{"formula": "methyl-terminated OSG (SiCOH) with Me/Si = 1.0 (Si22C22O33H66 cell)", "case": "one HCl molecule", "xc": "PBE0-D3(BJ) on r2SCAN+rVV10 geometries", "remark": "not checked against measurements; the glass is a bond-switching model; in some cells a lower path may be missing, or the top is approximate, as no saddle converged, or one of the path's saddles is unconfirmed, so the barrier may be too low", "median permeation barrier over 5 cells (highest point on the lowest-barrier path through the glass, relative to the free gas) [eV]": 0.06, "migration barrier from the lowest-energy site to the highest saddle point on the most favorable path through the glass, median across 5 simulation cells [eV]": 0.51}
{"formula": "ZrO2 glass", "case": "one N2 molecule, at the migration bottleneck of one glass model, inside a ring with 4 Zr and 4 O members, centred 1.52 Å from the nearest atom before gas insertion, tightest contact 2.05 Å from guest N to host O", "xc": "r2SCAN+rVV10", "remark": "not checked against measurements; a learned potential made the glass; for the intact gas, which may also react with the glass; a lower path may be missing", "activation energy for permeation, from the gas phase to the top of the easiest path through the glass [eV]": 4.74, "migration energy Em (deepest site to the peak of the lowest-barrier path across the glass) [eV]": 3.56, "zero-point energy correction to the permeation barrier [eV]": 0.09}
{"formula": "a-SiCN:H (21 at.% H, Si46N32C26H28)", "case": "one Xe atom, one amorphous cell, at the diffusion path's bottleneck, nearest atom 2.21 Å from its center in the gas-free matrix, minimum penetrant–matrix distance Xe–H 2.54 Å", "xc": "r2SCAN+rVV10", "remark": "not checked against measurements; the glass is a bond-switching model; bonds of the glass change; the gas only turns or shifts at the saddle", "activation energy for permeation, from the gas phase to the top of the easiest path through the glass [eV]": 4.49, "zero-point energy correction to the permeation barrier [eV]": 0.01}
{"formula": "amorphous silicon oxycarbide with 9% C and no H (modelled as Si42C10O64)", "case": "one NO molecule, at one cell's bottleneck, in a ring of 7 Si and 7 O atoms, centred 2.29 Å from the nearest atom of the undisturbed glass, closest contact O to O 2.50 Å", "xc": "rev-vdW-DF2 on r2SCAN+rVV10 geometries", "remark": "not checked against measurements; the glass is a bond-switching model; the search can miss sites where the gas takes an electron or reacts; the barrier is only a lower bound for its path", "activation energy for permeation, from the gas phase to the top of the easiest path through the glass [eV]": 0.55, "migration energy Em (deepest site to the peak of the lowest-barrier path across the glass) [eV]": 0.91}
{"formula": "a-C:H with a hydrogen content of 36 at.% (simulation cell C96H54)", "case": "one HF molecule, bottleneck of a single cell, C27 ring, center 1.53 Å from nearest unperturbed host atom, min. contact H–H 1.69 Å", "xc": "r2SCAN on r2SCAN+rVV10 geometries", "remark": "not checked against measurements; the glass is a bond-switching model", "activation energy for permeation, from the gas phase to the top of the easiest path through the glass [eV]": 0.82, "migration energy Em (deepest site to the peak of the lowest-barrier path across the glass) [eV]": 1.11}
{"formula": "porous organosilica glass (SiCOH) with Me/Si = 2/3 (simulation cell: Si27C18O45H54)", "case": "one HCl molecule, at the bottleneck of one simulation cell, centered 3.06 Å from the nearest atom of the unperturbed glass, shortest guest–host contact H···H 2.10 Å", "xc": "rev-vdW-DF2 on r2SCAN+rVV10 geometries", "remark": "not checked against measurements; the glass is a bond-switching model; a lower path may be missing; the top is approximate, as no saddle converged", "activation energy for permeation, from the gas phase to the top of the easiest path through the glass [eV]": -0.23, "migration energy Em (deepest site to the peak of the lowest-barrier path across the glass) [eV]": 0.22}
{"formula": "amorphous Si2N2O", "case": "one Ne atom, at one cell's bottleneck, in a ring of 5 Si, 4 N and 1 O atoms, centred 2.07 Å from the nearest atom of the undisturbed glass, closest contact Ne to N 2.31 Å", "xc": "rev-vdW-DF2 on r2SCAN+rVV10 geometries", "remark": "not checked against measurements; a learned potential made the glass", "activation energy for permeation, from the gas phase to the top of the easiest path through the glass [eV]": 1.86, "migration energy Em (deepest site to the peak of the lowest-barrier path across the glass) [eV]": 1.79}
{"formula": "Al2O3 glass", "case": "one Kr atom, at the migration bottleneck of one glass model, inside a ring with 5 Al and 5 O members, centred 1.26 Å from the nearest atom before gas insertion, tightest contact 2.41 Å from guest Kr to host O", "xc": "r2SCAN+rVV10", "remark": "not checked against measurements; a learned potential made the glass; bonds of the glass change", "activation energy for permeation, from the gas phase to the top of the easiest path through the glass [eV]": 6.15, "migration energy Em (deepest site to the peak of the lowest-barrier path across the glass) [eV]": 4.49, "zero-point energy correction to the permeation barrier [eV]": 0.03}
{"formula": "amorphous HfSiO4", "case": "one Kr atom", "xc": "r2SCAN+rVV10", "remark": "not checked against measurements; a learned potential made the glass; in some cells the top is approximate, as no saddle converged", "median permeation barrier over 5 cells (highest point on the lowest-barrier path through the glass, relative to the free gas) [eV]": 2.66, "permeation barrier including zero-point energy, from the gas phase to the top of the easiest path through the glass (median over 5 cells) [eV]": 2.68, "migration barrier from the lowest-energy site to the highest saddle point on the most favorable path through the glass, median across 5 simulation cells [eV]": 2.44, "migration energy Em including zero-point energy (highest point of the easiest path across the glass, relative to the most stable site, 5-cell median) [eV]": 2.44}
{"formula": "Si3N4 glass", "case": "one Ar atom, one amorphous cell, at the diffusion path's bottleneck, nearest atom 1.92 Å from its center in the gas-free matrix, minimum penetrant–matrix distance Ar–N 2.36 Å", "xc": "rev-vdW-DF2 on r2SCAN+rVV10 geometries", "remark": "not checked against measurements; a learned potential made the glass; bonds of the glass change; the gas only turns or shifts at the saddle; counted from a lower form of the glass; a lower path may be missing", "activation energy for permeation, from the gas phase to the top of the easiest path through the glass [eV]": 7.94, "migration energy Em (deepest site to the peak of the lowest-barrier path across the glass) [eV]": 6.45}
{"formula": "a-SiN:H ([H] = 20 at.%, cell composition Si44N62H26)", "case": "one triplet O2 molecule", "xc": "PBE0-D3(BJ) on r2SCAN+rVV10 geometries", "remark": "not checked against measurements; the glass is a bond-switching model; the search can miss sites where the gas takes an electron or reacts; for the intact gas, which may also react with the glass; may be too low, as a cell with no path isn't counted; in some cells the gas is partly an ion, which semilocal DFT favours, or some of the gas's spin passes to the glass", "median permeation barrier over 4 cells (highest point on the lowest-barrier path through the glass, relative to the free gas) [eV]": 2.07, "migration barrier from the lowest-energy site to the highest saddle point on the most favorable path through the glass, median across 4 simulation cells [eV]": 1.90}
{"formula": "hydrogenated amorphous silicon carbonitride (SiCN:H) with 39% H (modelled as Si36N22C28H54)", "case": "one H2 molecule, at one cell's bottleneck, in a ring of 12 Si, 5 C and 7 N atoms, centred 1.75 Å from the nearest atom of the undisturbed glass, closest contact H to H 1.87 Å", "xc": "rev-vdW-DF2 on r2SCAN+rVV10 geometries", "remark": "not checked against measurements; the glass is a bond-switching model", "activation energy for permeation, from the gas phase to the top of the easiest path through the glass [eV]": 0.71, "migration energy Em (deepest site to the peak of the lowest-barrier path across the glass) [eV]": 0.85}
{"formula": "a-SiO2 after densification", "case": "one He atom", "xc": "PBE0-D3(BJ) on r2SCAN+rVV10 geometries", "remark": "not checked against measurements; the glass is a bond-switching model", "median permeation barrier over 5 cells (highest point on the lowest-barrier path through the glass, relative to the free gas) [eV]": 0.49, "migration barrier from the lowest-energy site to the highest saddle point on the most favorable path through the glass, median across 5 simulation cells [eV]": 0.52}
{"formula": "fluorosilicate glass (SiOF) with 7% F (modelled as Si36F8O68)", "case": "one Cl2 molecule, at one cell's bottleneck, in a ring of 11 Si and 11 O atoms, centred 1.98 Å from the nearest atom of the undisturbed glass, closest contact Cl to F 2.76 Å", "xc": "r2SCAN on r2SCAN+rVV10 geometries", "remark": "not checked against measurements; the glass is a bond-switching model", "activation energy for permeation, from the gas phase to the top of the easiest path through the glass [eV]": 1.56, "migration energy Em (deepest site to the peak of the lowest-barrier path across the glass) [eV]": 1.58}
{"formula": "hybrid organosilica glass (SiCOH) with CH2 substituted for one in four bridging oxygens (simulation cell Si32C16O48H32)", "case": "one CH4 molecule, at the bottleneck of one simulation cell, centered 1.63 Å from the nearest atom of the unperturbed glass, shortest guest–host contact H···H 1.97 Å", "xc": "rev-vdW-DF2 on r2SCAN+rVV10 geometries", "remark": "not checked against measurements; the glass is a bond-switching model; one of the path's saddles is unconfirmed, so the barrier may be too low", "activation energy for permeation, from the gas phase to the top of the easiest path through the glass [eV]": 0.42, "migration energy Em (deepest site to the peak of the lowest-barrier path across the glass) [eV]": 0.73}
{"formula": "H12Si108 model of a-Si:H with 10% H", "case": "one Ne atom", "xc": "r2SCAN+rVV10", "remark": "not checked against measurements; a learned potential made the glass; in some cells the top is approximate, as no saddle converged", "median permeation barrier over 5 cells (highest point on the lowest-barrier path through the glass, relative to the free gas) [eV]": 2.09, "permeation barrier including zero-point energy, from the gas phase to the top of the easiest path through the glass (median over 5 cells) [eV]": 2.13, "migration barrier from the lowest-energy site to the highest saddle point on the most favorable path through the glass, median across 5 simulation cells [eV]": 1.93, "migration energy Em including zero-point energy (highest point of the easiest path across the glass, relative to the most stable site, 5-cell median) [eV]": 1.96}